Simulation summary

* N at the Σ13 (431)[-111] STGB in bcc Mo, solute coverage of one atom per 1.01 nm²: PBEsol (remark: only its sign in r2SCAN was checked against measurements) Rice-Wang embrittlement energy per solute atom, signed negative for embrittlers and positive for cohesion enhancers, solute not redistributed after cleavage -0.42 eV